* gas-phase ligand-exchange reaction W(CH₃)₆ + BH₃ → WH(CH₃)₅ + BH₂CH₃: transition-state theory with Eckart tunneling on PW6B95-D3(BJ)//ωB97X-D3(BJ) (ωB97X-V for some structures) (remark: not checked against measurements; overstated, as the saddle lies below the reactants) log₁₀ of the rate coefficient in cm³ molecule⁻¹ s⁻¹ at 100 °C in the high-pressure limit -12.4, log₁₀ of the rate coefficient in cm³ molecule⁻¹ s⁻¹ at 200 °C in the high-pressure limit -12.5, log₁₀ of the rate coefficient in cm³ molecule⁻¹ s⁻¹ at 300 °C in the high-pressure limit -12.6, log₁₀ of the rate coefficient in cm³ molecule⁻¹ s⁻¹ at 400 °C in the high-pressure limit -12.6
* gas-phase proton-transfer reaction Ga(CH₃)₂F + HF → Ga(CH₃)F₂ + CH₄: transition-state theory with Eckart tunneling on PBE0-D3(BJ)//ωB97X-D3(BJ) (remark: the same calculation in ωB97M-V missed its lab check on rates) log₁₀ of the rate coefficient in cm³ molecule⁻¹ s⁻¹ at 100 °C in the high-pressure limit -16.4, log₁₀ of the rate coefficient in cm³ molecule⁻¹ s⁻¹ at 200 °C in the high-pressure limit -15.7, log₁₀ of the rate coefficient in cm³ molecule⁻¹ s⁻¹ at 300 °C in the high-pressure limit -15.2, log₁₀ of the rate coefficient in cm³ molecule⁻¹ s⁻¹ at 400 °C in the high-pressure limit -14.8
* gas-phase proton-transfer reaction GeH₄ + CH₃CH₂OH → GeH₃OCH₂CH₃ + H₂: transition-state theory with Eckart tunneling on PW6B95-D3(BJ)//ωB97X-D3(BJ) (remark: the same calculation in ωB97M-V missed its lab check on rates) log₁₀ of the rate coefficient in cm³ molecule⁻¹ s⁻¹ at 100 °C in the high-pressure limit -37.2, log₁₀ of the rate coefficient in cm³ molecule⁻¹ s⁻¹ at 200 °C in the high-pressure limit -32.2, log₁₀ of the rate coefficient in cm³ molecule⁻¹ s⁻¹ at 300 °C in the high-pressure limit -28.8, log₁₀ of the rate coefficient in cm³ molecule⁻¹ s⁻¹ at 400 °C in the high-pressure limit -26.4
* protolysis reaction ZrCl₄(g) + HN(CH₃)₂(g) → Zr(N(CH₃)₂)Cl₃(g) + HCl(g): transition-state theory with Eckart tunneling on ωB97M-V//ωB97X-D3(BJ) (remark: this method missed its lab check on rates) log₁₀ of the rate coefficient in cm³ molecule⁻¹ s⁻¹ at 100 °C in the high-pressure limit -21.6, log₁₀ of the rate coefficient in cm³ molecule⁻¹ s⁻¹ at 200 °C in the high-pressure limit -19.9, log₁₀ of the rate coefficient in cm³ molecule⁻¹ s⁻¹ at 300 °C in the high-pressure limit -18.8, log₁₀ of the rate coefficient in cm³ molecule⁻¹ s⁻¹ at 400 °C in the high-pressure limit -18.0
* gas-phase proton-transfer reaction SnCl₄ + CH₃SH → Sn(CH₃S)Cl₃ + HCl: transition-state theory with Eckart tunneling on ωB97M-V//ωB97X-D3(BJ) (remark: this method missed its lab check on rates) log₁₀ of the rate coefficient in cm³ molecule⁻¹ s⁻¹ at 100 °C in the high-pressure limit -22.0, log₁₀ of the rate coefficient in cm³ molecule⁻¹ s⁻¹ at 200 °C in the high-pressure limit -20.3, log₁₀ of the rate coefficient in cm³ molecule⁻¹ s⁻¹ at 300 °C in the high-pressure limit -19.2, log₁₀ of the rate coefficient in cm³ molecule⁻¹ s⁻¹ at 400 °C in the high-pressure limit -18.3
* the gas-phase ligand exchange Ru(acac)3 + BH3 → RuH(acac)2 + BH2OC(CH3)(CHC(CH3)(O)), acac: acetylacetonate: transition-state theory with Eckart tunneling on r²SCAN-D4//ωB97X-D3(BJ) (remark: not checked against measurements; overstated, as the saddle lies below the reactants) log₁₀ of the rate coefficient in cm³ molecule⁻¹ s⁻¹ at 100 °C in the high-pressure limit -11.3, log₁₀ of the rate coefficient in cm³ molecule⁻¹ s⁻¹ at 200 °C in the high-pressure limit -12.0, log₁₀ of the rate coefficient in cm³ molecule⁻¹ s⁻¹ at 300 °C in the high-pressure limit -12.4, log₁₀ of the rate coefficient in cm³ molecule⁻¹ s⁻¹ at 400 °C in the high-pressure limit -12.7
* the gas-phase oxidative addition RhCp + H2S → RhHCp(SH): transition-state theory with Eckart tunneling on PBE0-D3(BJ)//ωB97X-D3(BJ) (remark: the same calculation in ωB97M-V missed its lab check on rates; in ωB97M-V at 300 °C it's limited by collisions, so only an upper bound; part of the path wasn't followed, so the barrier may be higher; needs a change of spin, so may be far slower; overstated, as the saddle lies below the reactants; may be far slower at low pressure) log10 k_HPL (triplet pathway, T = 100 °C, k in cm³/molecule/s) -9.4, log10 k_HPL (triplet pathway, T = 200 °C, k in cm³/molecule/s) -9.3, log10 k_HPL (triplet pathway, T = 300 °C, k in cm³/molecule/s) -9.3, log10 k_HPL (triplet pathway, T = 400 °C, k in cm³/molecule/s) -9.3
* gas-phase ligand exchange Ir(EtCp)(CO)2 + AlH3 → IrH(CO)2 + AlH2(EtCp): transition-state theory with Eckart tunneling on ωB97M-V//ωB97X-D3(BJ) (remark: not checked against measurements; in ωB97M-V at 300 °C it's limited by the products' separation, so only an upper bound; one step's saddle wasn't found in DFT) log₁₀ of the rate coefficient in cm³ molecule⁻¹ s⁻¹ at 100 °C in the high-pressure limit -23.6, log₁₀ of the rate coefficient in cm³ molecule⁻¹ s⁻¹ at 200 °C in the high-pressure limit -20.0, log₁₀ of the rate coefficient in cm³ molecule⁻¹ s⁻¹ at 300 °C in the high-pressure limit -17.8, log₁₀ of the rate coefficient in cm³ molecule⁻¹ s⁻¹ at 400 °C in the high-pressure limit -16.9